Computed values

According to a mean-field microkinetic model on rev-vdW-DF2 (worse than guessing on published processes), thermal ALD of Rh on Rh(111) from RhH(PF3)4, then CH3OH (doses: 10 Pa for 2 s then 100 Pa for 10 s, with 5 s purges) (remark: this model missed its lab check; no growth of Rh, with solid C favoured; that may be false, as this functional puts deposition too far uphill) has a net Rh growth per cycle (100 °C) of 0.041 atoms/nm².